DFT results

We ran LAK on r2SCAN geometries on an O atom (bonded to 1 Ga and 2 Zn at 1.79 to 1.97 Å) in a-InGaZnO4 (cooling rate 3 K/ps) (undefected host, quenched structure no. 8) (remark: such values missed their lab check; a learned potential made the glass) and found that its quadrupole coupling C_Q of ¹⁷O is 4.54 MHz.